Calculated properties

TiCu2P (I41/amd) was studied in r²SCAN, where its mass per unit volume equals 6.73 g cm⁻³, its signed distance to the hull of all other phases (positive above) equals 27 meV per atom, its E_coh equals 4.60 eV per atom and its DOS at E_F equals 0.50 per eV per atom.
Na2BO2(OH) (Pnma) was studied in r²SCAN, where its mass per unit volume equals 2.41 g cm⁻³, its signed distance to the hull of all other phases (positive above) equals -18 meV per atom and its E_coh equals 4.78 eV per atom.
Within r²SCAN, LaMg2Bi2 (P-3m1) is found to have a mass per unit volume of 6.50 g cm⁻³, a signed distance to the hull of all other phases (positive above) of 51 meV per atom, an E_coh of 3.03 eV per atom and a DOS at E_F of 0.52 per eV per atom.
Within r²SCAN, Sr3ScAu4 (Im-3m) is found to have a mass per unit volume of 9.12 g cm⁻³, a signed distance to the hull of all other phases (positive above) of 145 meV per atom, an E_coh of 3.56 eV per atom and a DOS at E_F of 0.71 per eV per atom.
RbNa2AuO2 (Pnnm) was studied in r²SCAN, where its mass per unit volume equals 5.33 g cm⁻³, its signed distance to the hull of all other phases (positive above) equals -14 meV per atom and its E_coh equals 3.19 eV per atom.
inverse perovskite Sr3GeO (Pnma) was studied in r2SCAN+rVV10, where its mass per unit volume equals 4.59 g cm⁻³, its signed distance to the hull of all other phases (positive above) equals -22 meV per atom and its E_coh equals 4.19 eV per atom.
GdNi2B2 (I4/mmm) was studied in r²SCAN, where its mass per unit volume equals 8.12 g cm⁻³, its signed distance to the hull of all other phases (positive above) equals 109 meV per atom, its E_coh equals 5.58 eV per atom and its DOS at E_F equals 0.46 per eV per atom.
MgBeSe2 (Pna21) was studied in r²SCAN, where its mass per unit volume equals 3.71 g cm⁻³ and its E_coh equals 3.81 eV per atom.
C4H2O2SCl2 (C2/c) was studied in r2SCAN+D4, where its mass per unit volume equals 1.86 g cm⁻³.
Within r2SCAN+rVV10, InSb2Se3 (P-1) is found to have a mass per unit volume of 5.65 g cm⁻³, a signed distance to the hull of all other phases (positive above) of 78 meV per atom and an E_coh of 3.06 eV per atom.
Cs5AsS4F2 (Amm2) was studied in r2SCAN+rVV10, where its mass per unit volume equals 3.60 g cm⁻³, its signed distance to the hull of all other phases (positive above) equals 83 meV per atom and its E_coh equals 3.38 eV per atom.
ordered Mg7Ga0.5Al0.5 (P-6m2) was studied in r²SCAN, where its mass per unit volume equals 2.11 g cm⁻³, its signed distance to the hull of all other phases (positive above) equals 29 meV per atom, its E_coh equals 1.90 eV per atom and its DOS at E_F equals 0.37 per eV per atom.
Within r²SCAN, Gd3As2Te (C2/m) is found to have a mass per unit volume of 7.68 g cm⁻³, a signed distance to the hull of all other phases (positive above) of 13 meV per atom, an E_coh of 5.08 eV per atom and a DOS at E_F of 0.37 per eV per atom.
Within r2SCAN+rVV10, chalcopyrite CuAlSe2 is found to have a mass per unit volume of 4.83 g cm⁻³, a signed distance to the hull of all other phases (positive above) of -35 meV per atom and an E_coh of 4.06 eV per atom. As measured, CuAlSe2 (I-42d) has a density of 4.7 g/cm³ (chalcopyrite).
eta-W3Co3N was studied in r²SCAN, where its mass per unit volume equals 14.82 g cm⁻³, its signed distance to the hull of all other phases (positive above) equals 81 meV per atom, its E_coh equals 6.18 eV per atom and its DOS at E_F equals 0.58 per eV per atom.
BaLu2Te4 (Pnma) was studied in r²SCAN, where its mass per unit volume equals 6.85 g cm⁻³, its signed distance to the hull of all other phases (positive above) equals -34 meV per atom and its E_coh equals 4.58 eV per atom.
ordered Hg0.75Cd0.25S (I-42m) was studied in r2SCAN+rVV10, where its mass per unit volume equals 6.87 g cm⁻³, its signed distance to the hull of all other phases (positive above) equals 35 meV per atom and its E_coh equals 2.33 eV per atom.
Within r²SCAN, TiFeCoSi (F-43m) is found to have a mass per unit volume of 6.83 g cm⁻³, a signed distance to the hull of all other phases (positive above) of 37 meV per atom, an E_coh of 5.25 eV per atom and a DOS at E_F of 0.26 per eV per atom.
Li2FeF5 (C2/c) was studied in r2SCAN+U, where its mass per unit volume equals 3.27 g cm⁻³ and its signed distance to the hull of all other phases (positive above) equals 8 meV per atom.
Cu2CdSnTe2S2 (C2) was studied in r2SCAN+rVV10, where its mass per unit volume equals 5.62 g cm⁻³, its signed distance to the hull of all other phases (positive above) equals 38 meV per atom and its E_coh equals 3.37 eV per atom.
Within r²SCAN, BaNd2Mn2O7 (I4/mmm) is found to have a mass per unit volume of 6.90 g cm⁻³, a signed distance to the hull of all other phases (positive above) of 5 meV per atom and a DOS at E_F of 0.08 per eV per atom.
Within r²SCAN, ZrGe2 (Cmcm) is found to have a mass per unit volume of 7.17 g cm⁻³, a signed distance to the hull of all other phases (positive above) of -43 meV per atom, an E_coh of 5.11 eV per atom and a DOS at E_F of 0.26 per eV per atom.
Within vdW-DF-cx, InGeSe (R-3m) is found to have a mass per unit volume of 5.41 g cm⁻³ and a signed distance to the hull of all other phases (positive above) of 9 meV per atom.
Within r²SCAN, ordered Ta0.5Nb0.5O2 (P21) is found to have a mass per unit volume of 8.00 g cm⁻³, a signed distance to the hull of all other phases (positive above) of 47 meV per atom and an E_coh of 7.13 eV per atom.